{"formula": "Lu3GaO6", "sg": "R-3", "xc": "SevenNet-l3i5 (machine-learned potential)", "elastic stiffness c44 [GPa]": 63.40, "Γ-point frequency of the computational cell's topmost phonon branch [1/cm]": 626.3, "Poisson's ratio (Voigt–Reuss–Hill average)": 0.316, "longitudinal wave speed cL in a polycrystal [km s⁻¹]": 5.318, "polycrystalline shear wave velocity [km s⁻¹]": 2.758, "ΘD (elastic) [K]": 391.7}